Calculated properties

* Rb₆HCl₂F₃ [No. 12]: r²SCAN+rVV10 hole mass (along b) 2.9 m_e
* CaMg11Pd [C2/m]: r2SCAN reflectance (450 nm) 78 %, reflectance (550 nm) 79 %, reflectance (633 nm) 79 %, reflectance (650 nm) 79 %
* Ba₃AlSb₂O₉ [No. 164]: r2SCAN electrons per atom (filled shells, Sb 5p) 1.1, band centre from the Fermi level (filled shells, Sb 5p) -7.30 eV, electrons per atom (filled shells, O 2p) 5.1, band centre from the Fermi level (filled shells, O 2p) -4.73 eV
* LiRh₂Ga [No. 225]: r2SCAN volume 13 Å³/atom
* Y₄MgZn₂Ga [No. 166]: r2SCAN electrons per atom (filled shells, Ga 4p) 2.7, band centre from the Fermi level (filled shells, Ga 4p) -1.68 eV
* Sn₂TaNbS₄ [No. 187]: r2SCAN shear modulus 33.1 GPa, Young's modulus 87.0 GPa, Poisson ratio 0.31, density 6.30 g/cm³, hydrostatic bulk modulus 78.0 GPa, universal anisotropy index 4.5
* MgZrPt₂Zn₂ [No. 164]: r2SCAN states at Fermi level with spin-orbit coupling 0.50 per eV per atom, cohesive energy with spin-orbit coupling 4.13 eV/atom
* Sc₂AgAu [No. 123]: r2SCAN reflectance (450 nm) 32 %, reflectance (550 nm) 30 %, reflectance (633 nm) 47 %, reflectance (650 nm) 50 %
* ZnGa₃Al [No. 2]: r2SCAN electrons per atom (filled shells, Al 3p) 2.0, band centre from the Fermi level (filled shells, Al 3p) -4.73 eV
* ZrNi₅Zn₇ [No. 44]: r2SCAN energy of formation -0.3 eV/atom
* BaLa2CuS5 [I4/mcm]: r2SCAN mean Bader charge (Ba) 1.54 e, mean Bader charge (La) 1.89 e, mean Bader charge (Cu) 0.63 e, mean Bader charge (S) -1.19 e
* Fe₄Rh₃Pt [No. 51]: r2SCAN nearest neighbours (Fe–Rh) 2.57 Å, nearest neighbours (Fe–Pt) 2.61 Å
* ZrTaGe2Sb2 [P4mm]: r2SCAN mean Bader basin volume (Zr) 14.7 Å³, mean Bader basin volume (Ta) 15.8 Å³, mean Bader basin volume (Ge) 19.1 Å³, mean Bader basin volume (Sb) 25.8 Å³
* Sc₂O(TeO₃)₂ [No. 15]: r2SCAN gap slope with pressure -10.0 meV/GPa, calculated gap slope with log volume 0.67 eV, calculated least direct gap slope with log volume 0.22 eV, hydrostatic bulk modulus 67.1 GPa
* Ni7AlSb2As2 [I4/mmm], 121Sb Mössbauer spectrum: r2SCAN isomer shift against InSb (Sb) -0.57 mm/s, quadrupole coupling (Sb) -1.82 mm/s, field gradient Vzz (Sb) 4.14 ×10²¹ V/m², field gradient's asymmetry (Sb) 0.00
* BaB₂S₆ [No. 64]: r2SCAN distance to the next valence band 0.33 eV